{"formula": "BaRh2SnAs", "sg": "I4mm", "case": "Sb substitutional on As (SbAs), 1 out of 5", "xc": "r²SCAN", "ΔE_sub [eV]": 0.6}
{"formula": "Ti3Hf2C2N3", "sg": "R-3m", "case": "Sn substitutional on Hf (SnHf), 1 out of 8", "xc": "PET-OMat-S (machine-learned potential)", "ΔE_sub [eV]": 6.1}